Calculated properties

Formula & Case & Theory & Remark & top of the ALD temperature window over a 50 to 400 °C sweep [°C] \\
\hline
plasma-free ALD of Ru onto Ru(10-11) from Ru(C5H4Et)(2,4-Me2C5H5), O3 and H2, dosed in that order & doses: 10 Pa for 2 s then 100 Pa for 10 s then 100 Pa for 10 s, with 5 s purges, dmpd: 2,4-dimethylpentadienyl & a mean-field microkinetic model on rev-vdW-DF2 (worse than guessing on published processes) & this model missed its lab check; the model has no sink for the precursor's carbon, so any that stays limits growth; no sign that the precursor is stable; saturation is unsure, as dense layers rebuild the surface; the precursor may go on decomposing, so the real window may end far lower; the film may be impure & 400 \\